Calculated properties

NaAgPbCl4 (space group Imma) by r2SCAN+rVV10 -> mean Bader basin volume (Na) 9.0 Å³, mean Bader basin volume (Ag) 24.5 Å³, mean Bader basin volume (Pb) 23.9 Å³, mean Bader basin volume (Cl) 32.7 Å³
Ge2S3 (space group Pnma) by r2SCAN+rVV10 -> mean Bader basin volume (Ge) 15.3 Å³, mean Bader basin volume (S) 24.3 Å³